{"compound": "RuPb2", "space_group": "P42/mnm", "method": "GGA-PBEsol", "mean atomic volume [A^3/atom]": 25.5}
{"compound": "Rh3CuZn2 (010)", "space_group": "Cmmm, No. 65", "system": "film thickness 6.3 Å", "method": "GGA-PBEsol", "density of states within about 0.2 eV of the Fermi energy [states/eV per atom]": 1.264}
{"compound": "Pd6Au5Ag (001)", "space_group": "P2/m, No. 10", "system": "film thickness 6.9 Å", "method": "r2SCAN meta-GGA", "mean nearest-neighbor separation [Å]": 2.820, "height difference between the highest and lowest nuclei in the film [Å]": 4.697, "minimum atomic pair distance r_min [Å]": 2.818}
{"compound": "Au5Cu4Ga2", "space_group": "C2/m", "system": "(001) surface, 9.6 Å film", "method": "r²SCAN+D4+SOC", "workfunction [eV]": 4.72}
{"compound": "SrNiGe2", "space_group": "R-3m", "system": "(11-20) surface, 4.0 Å film", "method": "r2SCAN meta-GGA", "workfunction [eV]": 3.36}
{"compound": "Ca3Cu2", "space_group": "P4/mbm, No. 127", "system": "Y(Ca) (6-fold site), 1/18 substitution", "method": "GGA-PBEsol", "energy of substitution [eV]": -0.14}
{"compound": "CsCrSe2", "space_group": "R-3m", "system": "(11-20) surface, 9.6 Å film", "method": "GGA-PBEsol", "conduction band minimum below the vacuum level [eV]": 2.80}
{"compound": "ZrFeNiSi2 (100)", "space_group": "I-4m2, No. 119", "system": "film thickness 7.4 Å", "method": "r2SCAN meta-GGA", "density of states within about 0.2 eV of the Fermi energy [states/eV per atom]": 0.836}
{"compound": "Ge2Bi2Te5", "space_group": "R3m, No. 160", "system": "In(Ge) (site 2 of 2), 1/8 substitution", "method": "r²SCANh", "theoretical largest energy gap near the Fermi level [eV]": 0.382, "theoretical E_gap (HOMO-LUMO) [eV]": 0.031, "net spin magnetisation per cell [μB]": 1, "maximum site-projected spin moment [μB]": 0.108}
{"compound": "RuPt2Ni2Al5", "space_group": "P4mm, No. 99", "system": "Va(Pt)[0] (next to 8 Al, 1 Ni, 4 Pt and 1 Ru), 40-atom cell, chemical potentials of the pure elements", "method": "r2SCAN meta-GGA", "ΔEf [eV]": 1.92}
{"compound": "WFe2Al (110)", "space_group": "P4/mmm, No. 123", "system": "film thickness 16.1 Å", "method": "DFT-LDA", "density of states within about 0.2 eV of the Fermi energy [states/eV per atom]": 0.747}
{"compound": "AuAlS2", "space_group": "P4_2/m, No. 84", "method": "PBE0", "theoretical largest energy gap near the Fermi level [eV]": 4.889, "theoretical E_gap (HOMO-LUMO) [eV]": 4.889}
{"compound": "Pd7Al3", "space_group": "C2/m, No. 12", "method": "MACE-MPA-0 (machine-learned potential)", "bulk modulus [GPa]": 152}
{"compound": "HfCoSi", "space_group": "Pnma", "system": "(001) surface, 7.0 Å film", "method": "GGA-PBEsol", "E_surf [J/m2]": 2.91}
{"compound": "SrIrCoB2 (100)", "space_group": "I-4m2, No. 119", "system": "film thickness 5.6 Å", "method": "HSE06 hybrid DFT", "remark": "doubtful: it includes the strain energy of another functional's geometry", "E_surf [J/m2]": 2.11}
{"compound": "HfTi2Ge2", "space_group": "P4/mbm, No. 127", "method": "optB88-vdW", "density of states within about 0.4 eV of the Fermi energy [states/eV per atom]": 0.761}
{"compound": "Si5GeSn4", "space_group": "I-4m2", "system": "B substituting for Si (site 3 of 3), 1 in 15", "method": "GGA-PBEsol", "energy of substitution [eV]": 1.13}
{"compound": "MgTa2N4", "space_group": "Cmcm, No. 63", "system": "Va(N)[0] (next to 4 Ta), 42 atoms per supercell", "method": "HSE06 hybrid DFT", "remark": "doubtful", "net spin magnetisation per cell [μB]": 0.500, "maximum site-projected spin moment [μB]": 0.021}
{"compound": "Cs2Cd2OSe2 (010)", "space_group": "C2/m, No. 12", "system": "film thickness 8.7 Å", "method": "HSE06 hybrid DFT", "theoretical smallest valence-to-conduction band gap at the same k-point [eV]": 2.492}
{"compound": "Ti2Ir6B", "space_group": "Fm-3m, No. 225", "system": "vanadium replacing Ti, 1/8 substitution", "method": "revTPSS", "density of states within about 0.4 eV of the Fermi energy [states/eV per atom]": 0.483}
{"compound": "W2MoCo3", "space_group": "Pmm2, No. 25", "method": "PET-OMat-S (machine-learned potential)", "shear modulus (VRH average) [GPa]": 75.06, "Hill Young's modulus EH [GPa]": 204.7, "Hill-averaged Poisson ratio": 0.363, "longitudinal wave speed cL in a polycrystal [km s⁻¹]": 5.114, "transverse wave speed cT in a polycrystalline solid [km s⁻¹]": 2.369, "Debye temperature (elastic) [K]": 335.7}
{"compound": "InAuCuBi", "space_group": "P3m1, No. 156", "system": "In(Bi)[0], 36 atoms per supercell", "method": "GGA-PBEsol", "density of states within about 0.4 eV of the Fermi energy [states/eV per atom]": 0.367}
{"compound": "Hf4NbC2N3", "space_group": "Cm, No. 8", "system": "Va(Hf)[0] (site 4 of 4), 30 atoms per supercell", "method": "r2SCAN meta-GGA", "average outward breathing displacement of the defect's nearest neighbours [Å]": 0.105, "largest host-atom relaxation distance [Å]": 0.147}
{"compound": "TaMo5", "space_group": "P-3m1", "method": "GGA-PBEsol", "bulk modulus [GPa]": 268}